Q: What does WC give for ThSiSe (I4/mmm) (+3% shear strain between [110] and [001])?
A: The average DOS within approximately ±0.2 eV of the Fermi level is 0.169 states/eV per atom.

Q: What does HISS give for ScPb (Cmcm)?
A: The average DOS within approximately ±0.2 eV of the Fermi level is 0.400 states/eV per atom and the Fermi-surface average of vF is 5.901 10⁵ m/s.

Task: estimate the HSE12s+SOC result for ScPdAuSn (No. 216) (with the lattice vectors of ScPdCuSn).
Answer: average DOS within approximately ±0.2 eV of the Fermi level 0.274 states/eV per atom and Fermi-surface average of vF 7.674 10⁵ m/s

Q: What does DFT (PBEsol) give for CoRh4Al5 (P4/m)?
A: The average DOS within approximately ±0.2 eV of the Fermi level is 0.320 states/eV per atom, the arithmetic mean of the Voigt and Reuss shear moduli is 111.7 GPa, the Young's modulus (Voigt–Reuss–Hill average) is 284.4 GPa, the stiffness matrix element C11 is 355.0 GPa, the stiffness matrix element C12 is 122.0 GPa and the stiffness matrix element C13 is 148.8 GPa.

Q: What does DFT (PBEsol) give for Ti2Ge (I4/mmm)?
A: The average DOS within approximately ±0.2 eV of the Fermi level is 0.680 states/eV per atom, the Fermi-surface average of vF is 2.256 10⁵ m/s, the polarization-averaged intraband plasma energy is 2.584 eV, the ωp (basal plane) is 2.211 eV, the unscreened plasma frequency along c is 3.201 eV and the bulk resistivity × MFP, directional mean is 21.68 10⁻¹⁶ Ω m².

Task: estimate the DFT-LDA result for In3NAs2 (No. 156).
Answer: average DOS within approximately ±0.2 eV of the Fermi level 0.133 states/eV per atom

Q: What does DFT-LDA give for Ir4Ga3Ge (No. 123)?
A: The average DOS within approximately ±0.2 eV of the Fermi level is 0.311 states/eV per atom.

Task: estimate the hybrid DFT (HSE06) result for CuAl2 (No. 63) (with the lattice vectors of RhAl2).
Answer: average DOS within approximately ±0.2 eV of the Fermi level 0.305 states/eV per atom

Task: estimate the OFR2 result for Hf4CN3 (I4/mmm).
Answer: average DOS within approximately ±0.2 eV of the Fermi level 0.259 states/eV per atom

Task: estimate the DFT (PBEsol) result for NbAu2 (P6/mmm) (at 4 GPa).
Answer: average DOS within approximately ±0.2 eV of the Fermi level 0.308 states/eV per atom and Fermi-surface average of vF 6.372 10⁵ m/s

Task: estimate the DFT (r2SCAN) result for MnAgF6 (No. 148).
Answer: average DOS within approximately ±0.2 eV of the Fermi level 0.469 states/eV per atom, spin polarization P close to the Fermi level -100 % and largest local spin magnetic moment μ_spin 2.559 μ_B

Q: What does optB88-vdW give for Nb7Pt (No. 123) (remark: doubtful: the average over energy may be far from the value at the Fermi level itself, and can even change the other way)?
A: The average DOS within approximately ±0.2 eV of the Fermi level is 0.794 states/eV per atom.

Q: What does BLYP give for YPdZnGa2 (No. 119)?
A: The average DOS within approximately ±0.2 eV of the Fermi level is 0.537 states/eV per atom.

Q: What does r2SCAN+SOC give for BaRu2GeAs (No. 107)?
A: The average DOS within approximately ±0.2 eV of the Fermi level is 0.454 states/eV per atom.

Q: What does LAK give for CoIn4 (Pm-3m)?
A: The average DOS within approximately ±0.2 eV of the Fermi level is 0.392 states/eV per atom.

Q: What does mBEEF give for Mo3Rh2Co (P-6m2) (at 8 GPa)?
A: The average DOS within approximately ±0.2 eV of the Fermi level is 0.888 states/eV per atom, the spin polarization P close to the Fermi level is -8.69 % and the largest local spin magnetic moment μ_spin is 0.943 μ_B.

Q: What does SCAN give for BaPtZn2Si (I4mm)?
A: The average DOS within approximately ±0.2 eV of the Fermi level is 0.374 states/eV per atom.

Q: What does DFT (r2SCAN) give for VZn3 (Cmcm)?
A: The average DOS within approximately ±0.2 eV of the Fermi level is 0.419 states/eV per atom, the spin polarization P close to the Fermi level is -48.67 %, the largest local spin magnetic moment μ_spin is 1.072 μ_B and the energy relative to the Pm-3m phase is 92.63 meV per atom.

Q: What does optB88-vdW give for CrC (No. 225) (+1.6% biaxial strain parallel to (110))?
A: The average DOS within approximately ±0.2 eV of the Fermi level is 0.903 states/eV per atom, the Fermi-surface average of vF is 2.484 10⁵ m/s, the spin polarization P close to the Fermi level is 55.47 % and the largest local spin magnetic moment μ_spin is 1.654 μ_B.

Task: estimate the hybrid DFT (HSE06) result for CdSnSTe (No. 25).
Answer: average DOS within approximately ±0.2 eV of the Fermi level 0.026 states/eV per atom

Q: What does DFT (r2SCAN) give for Sc2SbTe (No. 160)?
A: The average DOS within approximately ±0.2 eV of the Fermi level is 0.684 states/eV per atom, the Fermi-surface average of vF is 2.889 10⁵ m/s, the polarization-averaged intraband plasma energy is 2.780 eV, the ωp (basal plane) is 3.175 eV, the unscreened plasma frequency along c is 1.738 eV and the bulk resistivity × MFP, directional mean is 20.65 10⁻¹⁶ Ω m².

Task: estimate the HISS+SOC result for Ta2Pd (No. 129).
Answer: average DOS within approximately ±0.2 eV of the Fermi level 0.640 states/eV per atom

Q: What does AM05 give for Pt5Cu4 (No. 139)?
A: The average DOS within approximately ±0.2 eV of the Fermi level is 0.964 states/eV per atom.

Task: estimate the rVV10 result for Ti3S5Se (No. 8).
Answer: average DOS within approximately ±0.2 eV of the Fermi level 0.179 states/eV per atom, arithmetic mean of the Voigt and Reuss shear moduli 25.67 GPa, Young's modulus (Voigt–Reuss–Hill average) 63.64 GPa and Poisson's ratio (Voigt–Reuss–Hill average) 0.240